{"formula": "a-InGaZnO4", "case": "O atom (neighbours Ga at 1.92 Å (which has 4 O), Zn at 1.98 Å (5 O), In at 2.23 Å (5 O), In at 2.35 Å (5 O); 2.49 Å from the defect) at interstitial H (charge -1; as H on metal; nearest metals In at 1.9 Å, Ga at 2.0 Å, Zn at 2.6 Å, Ga at 3.1 Å and Zn at 3.4 Å)", "xc": "r2SCAN", "remark": "not checked against measurements; a learned potential made the glass; usually not the lowest form at this charge; without the cell's charged background, about 0.2 eV higher per unit of positive charge; with the core hole its sign may differ", "initial-state contribution to the O 1s binding energy shift from the average over O atoms in the defect-free film [eV]": -0.32, "defect-induced initial-state shift in the O 1s binding energy of the same atom [eV]": -0.52}